Calculated properties

CCuNb<sub>2</sub>S<sub>2</sub> (P3m1, no. 156), tantalum substituting for niobium (Ta<sub>Nb</sub>) (3-fold site), 1 in 8 by r2SCAN → unit cell dimension a 3.360 Å, lattice constant c 9.002 Å, average bond length at the dopant site (3 nearest neighbors) 2.203 Å, change in average atomic volume -0.092 %
Ir<sub>4</sub>Mo<sub>5</sub>Ni (P4/mmm, no. 123) by HSE06 → average DOS within approximately ±0.2 eV of the Fermi level 0.428 states/eV per atom